Task: estimate the PBE result for the (11-20) surface of SnGe4Si [P3m1] (8.3 Å film, hydrogen-capped).
Answer: electron affinity 3.64 eV

Task: estimate the PBE result for the YScAlN₃(112̄0) surface [P3m1] (8.0-Å-thick slab).
Answer: electron affinity 2.38 eV

Q: What does revPBE+D3(BJ) give for a freestanding sheet of InSbTe₃ [R3m] (thickness 1 layer) (remark: doubtful)?
A: The electron affinity is 4.79 eV.

Q: What does revPBE give for the (11-20) surface of wurtzite GaP [P63mc] (11.6 Å film)?
A: The electron affinity is 3.79 eV.
In the lab, GaP (F-43m) shows an electron affinity of 4 eV (300 K).

Task: estimate the PBEsol result for the (11-20) surface of Cd5S3SeTe [R3m] (8.5 Å film).
Answer: electron affinity 4.27 eV

Task: estimate the r²SCAN+D4 result for the (11-20) surface of HgMgSeTe [R3m] (6.7 Å film).
Answer: electron affinity 3.90 eV

Q: What does PBE give for the (010) surface of Sc3AlN4 [C2/m] (4.7 Å film)?
A: The electron affinity is 3.16 eV.

Q: What does MS2 give for a (112̄0)-oriented surface of MgGeN₂ (magnesium germanium nitride) [P3m1] (9.6-Å-thick slab)?
A: The electron affinity is 3.94 eV.